Relaxed structures from a DFT study of interstitial O near the interface of amorphous HfO2 on amorphous InGaZnO4

They can include metastable forms and reference structures, such as a clean host or a free molecule. Learned potentials proposed many of the starting structures, and made any amorphous part.

A periodic cell (Ga40Hf80In40O321Zn40, charge +2), relaxed in HSE06:
521
Lattice="11 11 0 -11 11 0 0 0 26.3517" pbc="T T T"
O 7.892 12.047 0.034
O -4.923 8.423 0.113
O 6 8.444 0.13
In -9.204 9.306 0.222
In 1.587 9.503 0.182
O -5.793 11.094 0.444
O 4.385 16.674 0.398
O 4.321 5.789 0.473
O 5.283 11.075 0.485
Ga 0.899 4.312 0.709
O -7.516 8.249 0.651
O 3.307 8.374 0.699
Ga 0.885 15.229 0.824
O -0.643 16.408 0.762
In -1.471 2.149 0.87
O -0.556 5.623 0.909
Zn -5.741 13.02 0.968
Zn 5.221 13.029 1.032
O 0.182 8.029 1.095
In -1.991 13.445 1.112
O 0.386 18.852 1.147
O 7.675 9.761 1.506
O -3.256 9.87 1.459
Zn -4.015 7.448 1.552
Zn 7.018 7.588 1.617
O -3.804 5.397 1.691
O -3.799 16.465 1.739
In -6.119 9.554 1.774
In 4.798 9.591 1.827
O -10.215 10.256 1.82
In -1.275 9.485 1.86
In -9.081 12.027 1.871
In -1.274 20.627 1.865
O 0.838 2.836 1.988
O 1.861 5.356 1.974
O 0.759 10.312 1.989
Zn 7.269 11.582 2.041
O 1.89 16.399 1.988
In 1.899 12.067 2.074
O -4.179 13.48 2.097
Ga -1.99 5.495 2.226
Zn -3.719 11.557 2.226
O -7.29 13.136 2.186
O 0.933 13.935 2.198
Ga -1.962 16.574 2.229
In 3.712 17.574 2.166
O -2.12 18.478 2.25
In 3.632 6.596 2.313
O -2.229 7.439 2.303
O 3.703 13.155 2.285
O 6.668 13.425 2.345
Ga 0.632 6.75 2.396
O -1.724 3.643 2.614
O 9.298 11.833 2.616
Ga 0.811 17.801 2.603
O -5.611 7.753 2.768
O 5.356 7.779 2.783
O -7.752 10.453 2.773
O -1.817 12.034 2.81
O -1.747 14.789 2.784
Zn 2.981 3.752 2.89
O 3.231 10.452 2.921
Zn 2.948 14.778 2.979
Zn -4.714 15.161 2.962
Zn 6.207 15.194 2.95
O 1.948 7.778 3.139
O 2.125 18.873 3.181
O 5.884 10.858 3.391
O 4.553 4.838 3.467
O -5.116 10.86 3.451
O 4.525 15.916 3.479
O -0.541 5.921 3.612
Ga 1.672 9.571 3.578
Ga -9.303 9.65 3.585
O -0.469 16.991 3.643
Zn -6.777 11.909 3.719
In 0.142 3.857 3.775
Zn 4.293 11.939 3.774
Zn 8.176 13.45 3.834
O -0.775 9.287 3.934
In 0.141 14.92 3.912
O -0.66 20.306 3.912
O -9.736 11.592 4.077
Zn -2.639 13.464 4.116
O 1.212 11.671 4.175
O -3.337 5.975 4.535
In -1.895 7.577 4.527
O -3.287 17.03 4.548
In -1.84 18.634 4.523
O 2.026 4.015 4.573
In -0.797 11.307 4.628
In 10.231 11.383 4.591
In -5.197 7.166 4.738
In 5.832 7.217 4.745
O 2.022 15.082 4.679
Ga 6.875 10.399 4.837
O 3.713 6.839 4.895
O 7.328 8.673 4.946
Ga -4.155 10.363 4.928
O -3.726 8.63 5.009
O -4.204 14.299 4.976
O 6.792 14.28 5.019
O 3.725 17.855 5.004
O -0.748 2.633 5.172
O 8.206 11.691 5.218
O -2.801 11.632 5.337
O -0.84 13.709 5.255
O 2.047 9.418 5.424
O -8.876 9.47 5.442
O -7.239 12.703 5.396
O 3.758 12.716 5.441
In 3.666 4.838 5.53
In 3.671 15.87 5.608
Ga -3.723 4.807 5.906
Ga -3.72 15.84 5.885
Ga 3.015 8.009 6.092
In -8.958 11.617 6.102
In 2.026 11.629 6.12
Zn -5.556 13.147 6.083
Zn 5.452 13.173 6.084
Ga -7.97 8.049 6.161
O -5.338 5.602 6.336
O 6.003 11.086 6.321
O -5.34 16.637 6.284
O -5.029 11.088 6.384
O -1.073 7.487 6.461
O -0.03 10.726 6.525
O -1.07 18.509 6.474
O -0.017 21.741 6.489
O 4.767 8.475 6.681
O -6.238 8.486 6.783
Zn 0.398 8.771 6.776
Zn 0.398 19.797 6.793
Ga -0.342 3.044 6.929
Ga -0.378 14.059 7.013
Ga 7.758 11.979 7.08
Ga -3.263 11.96 7.166
O 0.092 4.754 7.417
O -2.649 4.882 7.4
O 1.846 7.408 7.351
O -2.663 15.889 7.396
O 1.823 18.442 7.386
O 3.331 4.522 7.55
Ga -6.13 10.147 7.532
Ga 4.885 10.144 7.453
O 0.068 15.775 7.466
O 1.017 1.917 7.594
Ga -1.217 6.078 7.584
O 0.994 12.921 7.62
O 3.292 15.522 7.608
Ga -1.242 17.104 7.6
O -1.786 2.165 7.75
Zn 5.545 6.971 7.726
O -7.865 10.731 7.736
O 3.141 10.697 7.691
O -4.516 13.272 7.7
O 6.498 13.251 7.701
Zn -5.444 6.962 7.751
O -1.806 13.161 7.823
Zn 1.766 5.598 8.07
O -2.543 10.579 8.129
O 8.464 10.589 8.058
Zn 1.745 16.628 8.117
In 10.398 11.385 8.427
In -0.598 11.363 8.457
O -3.813 7.273 8.718
O 7.183 7.299 8.681
O 0.601 9.51 8.835
O 0.584 20.534 8.844
In -3.183 3.454 8.93
In -3.203 14.474 8.943
O 5.743 10.418 9.026
O -5.246 10.422 9.089
Zn 2.029 2.252 9.167
Zn 2.032 13.269 9.174
Ga 4.204 4.538 9.262
O 4.52 6.438 9.264
O -0.745 6.659 9.325
In -3.439 9.175 9.301
In 7.552 9.208 9.261
Ga -8.64 9.995 9.274
Ga 2.372 9.995 9.251
Ga 4.205 15.536 9.283
O 4.51 17.432 9.289
O -0.769 17.675 9.345
Zn 5.507 12.399 9.449
Zn -5.502 12.406 9.48
O -7.065 13.689 9.544
O 3.937 13.687 9.562
O -7.373 8.902 10.007
O 3.638 8.898 9.976
O -4.894 15.487 10.018
O 6.108 15.472 10.014
O 2.408 5.402 10.1
Ga -0.098 8.312 10.07
O 2.381 16.411 10.137
Ga -0.122 19.336 10.079
O -8.853 11.468 10.293
O 2.152 11.467 10.272
O 7.191 12.95 10.275
O -3.821 12.965 10.29
O -0.899 0.91 10.386
O -0.902 11.894 10.407
In 6.331 6.612 10.539
Ga 3.156 7.144 10.54
O -1.977 3.962 10.593
In -4.679 6.588 10.566
O -1.718 8.996 10.611
O -2.021 14.968 10.64
Ga 3.148 18.142 10.562
O -1.745 20.034 10.601
Ga -1.383 5.692 10.777
Ga -1.396 16.692 10.794
O 1.363 2.761 10.944
O 1.351 13.753 10.955
O 1.398 7.905 11.07
O -4.524 8.768 11.104
O 6.468 8.789 11.076
Ga -6.084 9.853 11.094
Ga 4.901 9.858 11.074
O 1.373 18.909 11.079
O -5.967 11.681 11.322
O 5.036 11.681 11.294
In -2.664 11.697 11.382
In 8.343 11.678 11.368
Ga 1.704 4.417 11.623
O -2.832 6.424 11.616
Zn -10.358 11.601 11.561
Zn 0.651 11.624 11.565
In 3.377 12.845 11.578
In -7.622 12.851 11.573
Ga 1.677 15.409 11.648
O -2.84 17.448 11.609
Zn -4.207 14.383 11.703
Zn 6.763 14.351 11.693
O -0.003 5.22 11.892
O -6.467 6.737 11.892
O 4.55 6.742 11.876
O -0.038 16.206 11.928
O 3.495 3.925 12.141
O 3.457 14.913 12.168
In -1.138 3.254 12.456
In -2.423 8.449 12.543
In -1.161 14.268 12.519
In -2.441 19.454 12.539
O 0.292 9.971 12.578
O 0.262 20.948 12.57
O 4.187 9.428 12.734
O -6.775 9.417 12.764
Ga 4.464 5.228 12.885
O -3.08 13.186 12.909
O 7.929 13.183 12.881
Ga 4.446 16.214 12.885
Ga 1.045 8.341 12.951
O -2.888 10.521 13.021
O 8.107 10.521 13.018
Ga 1.019 19.32 12.96
O 6.169 15.533 13.145
O -0.238 1.573 13.179
O -0.252 12.574 13.197
O -4.804 15.545 13.186
O -0.616 7.494 13.337
O -8.37 12.018 13.312
O 2.623 12.035 13.327
O 2.002 6.708 13.435
Zn 5.474 8.235 13.402
O -0.646 18.485 13.373
Zn -5.491 8.246 13.457
O 1.967 17.688 13.453
O 1.164 3.928 13.571
O 1.115 14.919 13.604
Zn -3.258 5.805 13.695
O -3.782 7.642 13.824
O 7.183 7.636 13.801
Zn -3.248 16.83 13.765
Zn -0.761 10.735 13.941
Zn 10.24 10.734 13.942
O -1.618 4.62 13.972
O -1.666 15.625 14.047
Hf 0.213 5.74 14.107
Zn -7.737 10.32 14.116
Zn 3.264 10.323 14.129
Hf 0.189 16.73 14.15
Hf 1.42 2.132 14.436
Hf 1.399 13.121 14.468
Hf -3.586 11.982 14.637
Hf 7.42 12.004 14.616
O 4.242 5.504 14.713
O 1.826 8.864 14.736
O 4.228 16.511 14.71
O 1.843 19.856 14.723
O -5.356 13.255 15.049
O 5.648 13.294 15.061
Hf 2.973 7.139 15.239
O 4.672 8.233 15.233
Hf 2.971 18.129 15.246
O -6.308 8.198 15.292
O -2.044 10.916 15.408
O 8.953 10.918 15.402
Hf -5.337 15.229 15.366
Hf 5.66 15.26 15.394
O -10.346 11.325 15.503
O 0.643 11.339 15.535
O -3.67 5.224 15.655
O -4.931 10.832 15.703
O 6.051 10.886 15.67
O 8.441 13.387 15.704
O 1.624 5.676 15.807
O -2.6 13.382 15.758
O -8.133 13.615 15.822
O 2.842 13.623 15.848
O -3.708 16.255 15.816
O 1.617 16.665 15.827
O 0.112 2.804 15.914
O -0.815 6.04 15.89
O 0.061 13.814 15.936
O -7.663 10.724 16.036
O 3.353 10.737 16.043
O -0.826 17.012 15.954
Hf -1.835 4.305 16.172
Hf -1.821 15.271 16.272
Hf -6.501 12.26 16.492
Hf 4.499 12.292 16.496
Hf -0.995 1.193 16.561
Hf -1.013 12.178 16.602
O 7.559 8.342 16.696
Hf -5.197 9.032 16.741
Hf 5.784 9.087 16.675
Hf -9.677 9.746 16.664
Hf 1.292 9.741 16.686
O -3.511 8.083 16.899
O 2.407 7.864 17.113
O -0.204 8.279 17.109
O 2.397 18.847 17.121
O -0.177 19.289 17.075
O -5.674 15.219 17.296
O 5.38 15.278 17.331
Hf 1.737 3.347 17.447
Hf 0.58 6.418 17.419
Hf 0.606 17.433 17.438
Hf 1.732 14.353 17.484
O -0.141 4.343 17.617
O -0.15 15.315 17.692
O 5.139 7.379 17.78
O -0.575 10.615 17.842
O 10.434 10.621 17.811
O -2.716 4.637 17.936
O -5.936 7.399 17.887
Hf -1.985 19.876 17.943
O -5.175 12.435 18.017
O 5.801 12.457 18.029
Hf -4.346 17.019 18.045
Hf -1.982 8.774 18.096
O -2.703 15.596 18.072
Hf -4.293 6.102 18.153
O -7.559 13.236 18.226
O -1.68 2.015 18.284
O -8.76 10.24 18.332
O 2.22 10.268 18.329
O -1.657 13.025 18.345
O 3.445 13.298 18.26
O 2.078 5.139 18.517
O -5.928 9.89 18.513
O 5.087 9.884 18.488
O 1.01 1.96 18.619
O -3.066 10.421 18.559
O 7.956 10.477 18.58
O 1.022 12.949 18.634
O 2.081 16.15 18.553
Hf 3.509 8.482 18.944
Hf -7.49 8.475 18.986
O -2.923 18.239 18.956
Hf -5.812 14.154 19.108
Hf 5.19 14.209 19.148
O -2.916 7.195 19.161
Hf -1.205 3.815 19.279
O -0.458 6.093 19.286
O -0.421 17.084 19.276
Hf -1.209 14.849 19.386
O 1.601 7.76 19.621
Hf -1.4 11.455 19.644
Hf 9.6 11.47 19.621
Hf -8.484 11.827 19.638
Hf 2.53 11.848 19.644
O -5.197 16.212 19.61
O -5.206 5.287 19.695
Hf -4.734 11.193 19.717
Hf 6.261 11.226 19.728
O 1.617 18.751 19.667
O -1.064 8.875 19.931
O -1.056 19.855 19.907
O -4.161 13.525 20.134
O 6.806 13.496 20.16
Hf 1.336 5.763 20.332
O -6.462 12.246 20.345
O 4.525 12.26 20.361
Hf 1.35 16.749 20.381
O -2.421 4.789 20.505
O 4.19 7.453 20.483
O -6.795 7.57 20.641
O -8.078 9.898 20.611
O 2.976 9.904 20.567
O -10.553 11.154 20.575
O 0.44 11.182 20.608
Hf -1.749 17.955 20.609
O 0.406 4.009 20.686
O -6.916 14.766 20.715
O 0.448 14.993 20.734
O -1.366 2.232 20.759
O -1.398 13.255 20.843
O 4.133 14.812 20.793
O -2.242 15.928 20.828
Hf -1.775 6.695 20.863
O -2.951 11.159 20.92
O 8.064 11.175 20.941
Hf 0.725 9.099 20.985
Hf 0.786 20.122 21.021
Hf 4.55 5.628 21.433
O -5.061 9.869 21.403
O 5.945 9.869 21.388
O -8.763 12.947 21.363
O 2.246 12.947 21.386
Hf 4.645 16.7 21.589
Hf -3.474 3.526 21.723
O 0.14 6.986 21.71
Hf -3.493 14.52 21.706
O 0.082 17.988 21.728
Hf 0.347 2.224 21.841
O -3.142 7.78 21.837
O 2.498 5.878 21.943
Hf 0.364 13.189 21.88
O -3.068 18.797 21.872
O 2.502 16.906 21.996
Hf -6.856 9.179 22.226
Hf 4.094 9.286 22.206
O -4.561 16.225 22.153
O -4.521 5.178 22.279
Hf -6.913 13.281 22.283
Hf 4.103 13.322 22.308
Hf -3.161 9.729 22.353
Hf 7.881 9.8 22.396
O 2.037 8.67 22.542
O -0.926 9.431 22.451
O -0.95 20.533 22.545
O 2.029 19.64 22.59
O -2.066 5.59 22.825
O -6.973 11.191 22.811
O 4.03 11.211 22.847
O -4.861 13.447 22.833
O 4.879 7.385 22.914
O 6.129 13.429 22.871
O -5.978 7.342 23.064
O 4.119 4.255 23.16
O 4.099 15.257 23.223
O -2.336 2.872 23.276
Hf 6.751 6.884 23.316
O 0.585 0.786 23.426
Hf 1.497 6.94 23.41
O 0.528 11.77 23.424
O -2.379 14.073 23.393
Hf 1.481 17.919 23.441
O 0.366 3.351 23.502
Hf -3.752 6.684 23.536
O 0.39 14.271 23.616
O -2.44 16.683 23.779
O -2.486 10.967 23.945
O 6.97 8.866 24.031
O 8.501 11.035 24.027
O -3.856 8.732 24.069
Hf -1.343 4.41 24.336
Hf -0.626 10.25 24.264
O -7.763 13.073 24.258
O 3.212 13.052 24.285
Hf -0.603 21.383 24.362
O -7.045 9.249 24.483
O 3.884 9.279 24.525
O -4.886 11.381 24.544
O -2.396 17.893 24.499
O 0.106 5.942 24.564
O 6.116 11.352 24.573
Hf 7.256 13.043 24.596
Hf -3.831 13.124 24.644
Hf -1.114 15.15 24.632
O 0.019 16.938 24.607
O 2.949 6.32 24.663
O 2.92 17.338 24.707
O 0.621 8.49 24.821
Hf -6.88 11.221 24.836
O -5.095 5.852 24.877
O 5.81 5.956 24.894
Hf 4.159 11.235 24.897
O 0.646 19.581 24.908
Hf 1.177 2.047 24.962
Hf 3.939 4.431 25.106
Hf 1.241 12.81 25.072
O -2.474 6.292 25.211
Hf 3.906 15.335 25.178
Hf -6.402 7.41 25.28
Hf 4.43 7.498 25.491
O -2.79 3.608 25.628
Hf -3.682 10.048 25.72
O -5.445 14.146 25.687
O 5.508 14.062 25.733
Hf -0.819 7.229 25.826
O -1.739 9.12 25.782
Hf 7.257 10.04 25.773
O -2.783 14.662 25.827
O -0.206 0.788 25.891
O -0.266 3.331 25.935
O 0.178 11.213 25.863
O -2.677 17.619 25.864
O -1.657 20.22 25.905
O 2.256 3.687 25.952
O 2.154 14.647 25.977
Hf -0.705 18.28 25.984
O -8.608 11.36 26.101
O -0.302 13.914 26.117
Zn -4.217 4.798 26.256
O 2.575 11.496 26.285
O -3.041 12.054 26.254
Zn -4.265 15.933 26.291
